Simulation summary

Compound & Symmetry & Functional & Result \\
\hline
Ba$_3$MnPu$_2$O$_9$ & P$\bar{3}$m1 & r2SCAN+U & effective hole mass parallel to the ab plane 4.8 mₑ \\
Sr$_2$P$_7$Br & P2$_1$/m & r2SCAN & hole effective mass along b 0.23 mₑ; effective mass of holes in the a direction 10 mₑ; hole effective mass perpendicular to the ab plane 17 mₑ \\